DFT results

When Al8Cr (I4/mmm, No. 139) is calculated with GGA-PBEsol, the theoretical VBM–CBM gap is 0.00 eV.
When Al5Cr2V2 (Immm, No. 71) (+2% biaxial strain in the (001) plane, other dimensions held) is calculated with GGA-PBEsol (remark: doubtful), the minimum first-shell coordination distance d_min of V is 2.397 angstrom.
Measurements on N2 (cubic, Pa-3) find a density of 1.035 g/cm³ (4.35 K, X-ray). When N (Immm, No. 71) is calculated with rev-vdW-DF2, the lattice constant a is 3.672 angstrom, the unit-cell parameter b is 4.716 angstrom, the c-axis length is 4.773 angstrom, the crystallographic density Dx is 1.125 g cm⁻³, the mean distance to the closest neighbouring atom is 1.111 angstrom and the minimum first-shell coordination distance d_min of N is 1.111 angstrom.
We ran GGA-PBEsol on PtLa2P2 (P6_3/mmc, No. 194) and found that its E_form is -1.47 eV atom⁻¹.
We ran HSE06+D3(BJ) on C6H10S6 (C2, No. 5) (at 6 GPa) and found that its theoretical VBM–CBM gap is 2.28 eV.
We ran r²SCAN on HgScAu (P-62m) and found that its DOS within ~0.2 eV of EF is 0.667 states/eV per atom.
When CoPd2Zr (P4/mmm, No. 123) is calculated with PBEsol+DMFT, the maximum long-time d-shell magnetic moment in the paramagnetic phase is 0.589 μB, the largest instantaneous d-shell moment m_inst is 1.476 μB and the quasiparticle mass enhancement is 1.770.
When Ti2Ta2Nb2C3 (C2/m) (+1.5% uniaxial strain along [100]) is calculated with TASK, the DOS within ~0.2 eV of EF is 0.496 states/eV per atom.
We ran GGA-PBEsol on SrCa3Po4 (Pm-3m) and found that its lowest optical-branch frequency at the BZ center (negative for an imaginary mode) is 38.04 cm⁻¹.
When CS2 (Cmce) (at 2 GPa) is calculated with r2SCAN+D3(BJ), the direction-averaged hole mass mh (harmonic mean) is 0.844 m₀ and the median photon energy of the optical transitions is 4.228 eV.
We ran PET-OMAD-S (machine-learned potential) on PdZr3Si3 (C2/m, No. 12) (+4.5% biaxial strain in the (001) plane) and found that its volume per atom is 17.9 Å³/atom.
We ran PBEsol+D3 on Sn2S3Se (P-1) (remark: doubtful: it includes the strain energy of another functional's geometry) and found that its E_form is -0.48 eV atom⁻¹.
We ran HSE06+BSE on orthorhombic SiS2 and found that its Eb (lowest direct exciton) is 1.157 eV and its index of refraction n at a wavelength of 589 nm accounting for electron-hole attraction is 2.183.
When cubic AlN (F-43m, No. 216) (+3% shear strain between [110] and [001]) is calculated with GGA-PBEsol (remark: doubtful), the electron band mass is 0.37 m₀.
When Cs2Se5 (C2/m, No. 12) is calculated with r²SCAN, the electron band mass is 0.47 m₀.
When BiTi2Sb3 (Fmm2, No. 42) (+1% biaxial strain in the (001) plane) is calculated with GGA-PBEsol, the volume per atom is 21.9 Å³/atom.
When MoMn2 (C2/m, No. 12) is calculated with BLYP (remark: doubtful), the net spin moment is 1.25 μB/atom.
When W4VGe3 (I4/mcm, No. 140) (-0.75% biaxial strain in the (001) plane) is calculated with PBEsol+DMFT, the maximum long-time d-shell magnetic moment in the paramagnetic phase is 0.159 μB, the largest instantaneous d-shell moment m_inst is 1.848 μB and the quasiparticle mass enhancement is 1.074.
We ran PET-OMat-S (machine-learned potential) on NbLi3S2Se2 (Cmm2, No. 35) (remark: without LO-TO splitting) and found that its highest optical phonon frequency at Γ is 462 cm⁻¹.
We ran PBEsol+DMFT on TiCuF6 (Immm, No. 71) (on the lattice of CuZrF6) and found that its maximum long-time d-shell magnetic moment in the paramagnetic phase is 0.969 μB and its largest instantaneous d-shell moment m_inst is 0.988 μB.
We ran GGA-PBEsol on La2NiSnO6 (P4/mmm) and found that its DOS within ~0.2 eV of EF is 0.155 states/eV per atom, its DOS spin polarization near EF is 8.51 % and its largest local spin magnetic moment μ_spin is 0.437 μB.
We ran r²SCAN on Ga2CS (I-42d, No. 122) (on the lattice of Al2CS) (remark: doubtful) and found that its bulk elastic modulus is 138 GPa.
We ran GGA-PBEsol on ordered Cd0.75Hg0.25S0.75Se0.25 (Amm2, No. 38) and found that its lowest optical-branch frequency at the BZ center (negative for an imaginary mode) is 28.37 cm⁻¹.
We ran HSE06+D3(BJ) on ordered Hf0.6Ti0.4SSe (Cm, No. 8) (-2% biaxial strain in the (010) plane) and found that its theoretical minimum vertical band gap is 0.658 eV.
When W3S2Se2Te2 (P3m1) (P3m1 order with 4% unlike pairs) is calculated with r2SCAN+D3(BJ), the energy relative to the P3m1 ordering with 0% unlike pairs is -3.418 meV atom⁻¹.
We ran WC on GaZn2Y (Cmcm, No. 63) and found that its DOS within ~0.2 eV of EF is 0.302 states/eV per atom.
When NbSrF6 (Fm-3m, No. 225) is calculated with PET-MAD-S 1.6 (machine-learned potential), the E_form is -3.58 eV atom⁻¹.
When Ni6PdPt2Fe3 (Pmm2, No. 25) is calculated with vdW-DF-cx (remark: doubtful: it includes the strain energy of another functional's geometry), the E_form is -0.11 eV atom⁻¹.
We ran HSE on SrAg2GeS2Se2 (P1) (-3% biaxial strain in the (010) plane, other dimensions held) and found that its theoretical minimum vertical band gap is 1.150 eV, its energy relative to the unstrained structure is 15.22 meV atom⁻¹ and its average in-plane stress (σxx + σyy)/2 (tensile > 0) is -3.507 GPa.
We ran HSE on TiN (P-6m2, No. 187) (on the lattice of MoN) and found that its net spin moment is 0.47 μB/atom.
When a sheet of TiS2 (+3% biaxial strain in its plane) is calculated with r²SCAN (remark: without LO-TO splitting), the highest optical phonon frequency at Γ is 366 cm⁻¹.
We ran N12 on Ta2TiWCo8 (P-4m2) (at 2 GPa) and found that its DOS within ~0.4 eV of EF is 1.595 states/eV per atom, its DOS spin polarization near EF is -9.38 % and its largest local spin magnetic moment μ_spin is 0.339 μB.